According to r2SCAN+rVV10, monoclinic Cs<sub>2</sub>NiVS<sub>4</sub> (space group #15) has a magnitude of the Ni quadrupole coupling constant of 61.7 MHz, a highest-frequency Ni NQR line of 31.2 MHz, a V<sub>zz</sub>(V) of 3.46 ×10²¹ V/m², an asymmetry parameter of the electric field gradient at V of 0.74, a magnitude of the V quadrupole coupling constant of 4.35 MHz and a highest-frequency V NQR line of 0.877 MHz.
According to r2SCAN+rVV10, PdInTiTe3 (space group P21/m) has a magnitude of the In quadrupole coupling constant of 65.7 MHz, a highest-frequency In NQR line of 10.9 MHz, a V<sub>zz</sub>(Ti) of -2.00 ×10²¹ V/m², an asymmetry parameter of the electric field gradient at Ti of 0.25, a magnitude of the Ti quadrupole coupling constant of 11.9 MHz and a highest-frequency Ti NQR line of 2.54 MHz.
At the r2SCAN level, monoclinic La<sub>2</sub>Pd<sub>3</sub>Zn<sub>2</sub> (space group #12) shows a magnitude of the Zn quadrupole coupling constant of 18.1 MHz and a highest-frequency Zn NQR line of 5.39 MHz.
According to r2SCAN, tetragonal Zr<sub>2</sub>TiRu<sub>3</sub> (space group #123) has a magnitude of the Ti quadrupole coupling constant of 4.07 MHz and a highest-frequency Ti NQR line of 0.873 MHz.